## ordered Cd0.5Hg0.5S0.5Se0.5 (space group No. 156)
DFT-LDA results
remark: without LO-TO splitting
ω_max(Γ): 273 cm⁻¹